formula & symmetry & case & observed & method & result \\
\hline
Fe-Pd-Au compound Fe2Pd3Au & P4/mmm & (110) face, film 3.9 angstroms in thickness & - & r²SCAN & work function Φ 4.84 eV \\
Mg-Cu compound MgCu5 & R32 & - & - & r²SCAN & average DOS within approximately ±0.2 eV of the Fermi level 0.289 states/eV per atom \\
magnesium cadmium selenide MgCd2Se3 & Imm2 & (010) face, film 12.8 angstroms in thickness & - & GGA-PBEsol & electron affinity (EA) 4.44 eV \\
Ti-Ta-W compound TiTa6W5 & Immm & (001) face, film 20.5 angstroms in thickness & - & HISS & calculated band gap 0.00 eV \\
reidite (zirconium orthosilicate) & - & - & a = 4.712 Å (scheelite) & HSE & length of lattice vector a 4.730 Å; c-axis length 10.49 Å \\
Fe-Co-Pt compound Fe2Co3Pt5 & P4/mmm & (110) face, film 7.6 angstroms in thickness & - & HSE & calculated band gap 0.00 eV \\
calcium titanium iridium germanide CaTiIr2Ge & I-4m2 & (100) face, film 6.0 angstroms in thickness & - & mBEEF & work function Φ 3.88 eV \\
hafnium tungsten oxide HfWO4 & I41md & (110) face, film 9.6 angstroms in thickness & - & WC & electron affinity (EA) 4.10 eV \\